First-principles data

* Zr3C2O in C2/m: r²SCAN permittivity at 633 nm (ε1) -4.0, permittivity at 633 nm (ε2) 5.9
* Ru(CO)3(BF4)2·3H2O in R-3: r2SCAN+rVV10 mean Bader charge (Ru) 1.32 e, mean Bader charge (H) 0.66 e, mean Bader charge (B) 2.52 e, mean Bader charge (C) 1.14 e, mean Bader charge (O) -1.15 e, mean Bader charge (F) -0.86 e
* Hf2Be17 in R-3m: r²SCAN mean Bader basin volume (Hf) 14.1 Å³, mean Bader basin volume (Be) 4.8 Å³
* CoPuO4 in Cmmm: r2SCAN+U sizes of spin moments (with spin-orbit coupling, Co) 2.53 μB, sizes of spin moments (with spin-orbit coupling, Pu) 1.90 μB
* GdZnAsO in P4/nmm: r2SCAN shifted to the HSE06 gap theoretical onset above band gap 0.62 eV, onset of direct absorption at 10 per μm 2.79 eV, direct absorption at 589 nm 0.47 per μm, efficiency of an ideal solar cell 0.5 μm thick by direct absorption 14.1 %
* Rb2Mg(H2P2O7)2·2H2O in P-1: r2SCAN + spin-orbit coupling valence spin splitting 0.00 meV, valence spin splitting coefficient α 0.00 eV Å, conduction spin splitting 0.00 meV, conduction spin splitting coefficient α 0.00 eV Å
* LaRhCuAl2 in P4/nmm: r²SCAN bulk modulus 97 GPa
* Sc3MgRh4 in R-3m: r²SCAN mean interband ε2 from 800 to 2500 nm 40